The (001) surface of CoAs₂ (No. 14) (5.3 Å film) was studied in rVV10 (remark: doubtful: it includes the strain energy of another functional's geometry), where its surface energy equals 1.13 J/m2.
Within GGA-PBEsol, the (100) surface of Cs₂S₃ (No. 36) (7.6 Å film) is found to have a surface energy of 0.18 J/m2.
Within LDA, the (001) surface of Au (Fm-3m) (12.5 Å film) (remark: doubtful: it includes the strain energy of another functional's geometry) is found to have a surface energy of 1.41 J/m2. In the lab, Au (Fm-3m) shows a mean surface energy of 1.41 J/m² (at melting point, in vacuum, zero creep).
Within PET-MAD-S 1.6 (machine-learned potential), the (010) surface of Sn₂Sb₂Se₅ (No. 8) (8.9 Å film) is found to have a surface energy of 0.25 J/m2.
The (100) surface of GaAlSb₂ (No. 115) (15.2 Å film) was studied in GGA-PBEsol, where its surface energy equals 0.61 J/m2.
The (110) surface of CoAgAl₂ (No. 123) (8.2 Å film) was studied in MACE-MPA-0 (machine-learned potential), where its surface energy equals 1.30 J/m2.
Within PW91, the (0001) surface of Pt₂Sn₃ (No. 194) (13.0 Å film) (remark: doubtful: it includes the strain energy of another functional's geometry) is found to have a surface energy of 0.62 J/m2.
Within GGA-PBE, the (101) surface of SrFe₂As₂ (No. 139) (11.1 Å film) (remark: doubtful: it includes the strain energy of another functional's geometry) is found to have a surface energy of 1.24 J/m2.
Within PW91, the (311) surface of Nb (No. 229) (5.0 Å film) (remark: doubtful: it includes the strain energy of another functional's geometry) is found to have a surface energy of 2.37 J/m2. Measurements on Nb (Im-3m) find a mean surface energy of 2.1 J/m² (high temperature, near melting point).
The (111) surface of Cu2O (Pn-3m) (4.9 Å film) was studied in AM05, where its surface energy equals 0.96 J/m2.
The (110) surface of zincblende CdTe (4.7 Å film) was studied in GGA-PBE, where its surface energy equals 0.17 J/m2.
Within r²SCAN, the (100) surface of GeSiO4 (Cmmm) (9.2 Å film) is found to have a surface energy of 1.46 J/m2.
Within LDA, the (111) surface of CaF2-type CoSi₂ (12.3 Å film) (remark: doubtful: it includes the strain energy of another functional's geometry) is found to have a surface energy of 1.78 J/m2.
Within r²SCAN, the (101̄0) surface of LaPtIn (No. 189) (13.2 Å film) is found to have a surface energy of 1.15 J/m2.
Within GGA-PBEsol, the (100) surface of IrCoNiSi₆ (No. 44) (5.7 Å film) is found to have a surface energy of 1.73 J/m2.
Within r²SCAN, the (110) surface of Fe₂CoNi (No. 123) (6.0 Å film) (remark: doubtful: it includes the strain energy of another functional's geometry) is found to have a surface energy of 2.10 J/m2.
Within GGA-PBEsol, the (010) surface of RhCo₄ (No. 71) (3.5 Å film) is found to have a surface energy of 2.72 J/m2.
The (112̄0) surface of ZrN (No. 194) (11.1 Å film) was studied in PET-OMAD-S (machine-learned potential), where its surface energy equals 2.54 J/m2.
The (101̄1) surface of GeSb₂Te₄ (No. 166) (3.7 Å film) was studied in GGA-PBEsol, where its surface energy equals 0.43 J/m2.
Within SCAN, the (100) surface of Cu₃In₂AlO₆ (No. 12) (7.0 Å film) (remark: doubtful: it includes the strain energy of another functional's geometry) is found to have a surface energy of 2.01 J/m2.
The (112̄0) surface of GaAl₃P₂Sb₂ (No. 160) (8.3 Å film) was studied in GGA-PBE, where its surface energy equals 0.49 J/m2.
The (001) surface of TiSi2-type TiGe₂ (10.9 Å film) was studied in GGA-PBE, where its surface energy equals 1.51 J/m2.
Within r²SCAN, the (112̄0) surface of PdAu (No. 166) (7.1 Å film) (remark: doubtful: it includes the strain energy of another functional's geometry) is found to have a surface energy of 1.43 J/m2.
The (100) surface of Mn₂AlB₂ MAB phase (No. 65) (5.7 Å film) was studied in GGA-PBEsol, where its surface energy equals 3.51 J/m2.
The (11-20) surface of ThCd2 (P6/mmm) (10.0 Å film) was studied in r²SCAN, where its surface energy equals 1.05 J/m2.
The (110) surface of MgHgS₂ (No. 123) (16.3 Å film) was studied in GGA-PBEsol (remark: doubtful: it includes the strain energy of another functional's geometry), where its surface energy equals 0.37 J/m2.
Within GGA-PBE, the (010) surface of NbIrGe (No. 62) (7.8 Å film) is found to have a surface energy of 2.23 J/m2.
The (010) surface of SnSiO₄ (No. 65) (6.5 Å film) was studied in PBE+D3(BJ) (remark: doubtful: it includes the strain energy of another functional's geometry), where its surface energy equals 1.30 J/m2.
Within GGA-PBEsol, the (112̄0) surface of Ag₂GaSn (No. 187) (8.1 Å film) (remark: doubtful: it includes the strain energy of another functional's geometry) is found to have a surface energy of 0.59 J/m2.
Within PET-OMat-S (machine-learned potential), the (010) surface of Ga₄P₂AsSb (No. 8) (10.0 Å film) is found to have a surface energy of 0.53 J/m2.
Within PET-OMat-S (machine-learned potential), the (112̄0) surface of InGaNSb (No. 160) (7.8 Å film) is found to have a surface energy of 0.25 J/m2.
The (112̄0) surface of CaBaS₂ (No. 166) (4.2 Å film) was studied in SevenNet-0+D3(BJ) (machine-learned potential), where its surface energy equals 0.76 J/m2.